First-principles data

| crystal | space group | case | theory | result |
|---|---|---|---|---|
| tetragonal Pt$_{2}$CoAl$_{3}$ | P4/mmm | +1.5% uniaxial strain along [110] | HISS | min. optical phonon freq. at Γ (imag. as negative) 50.74 cm^-1 |
| orthorhombic Mo$_{2}$RuCu | Cmmm | - | r²SCAN+D3(BJ) | formation enthalpy 0.2 eV per atom |
| tetragonal Rb$_{2}$LiTcO$_{4}$ | I-4 | - | GGA-PBEsol | calculated E$_{g}$ (direct) 0.606 eV |
| BeAg2TiS4 | #121 | uniaxial strain ε = -3% along [100] | HSE | calculated electronic band gap 1.9 eV |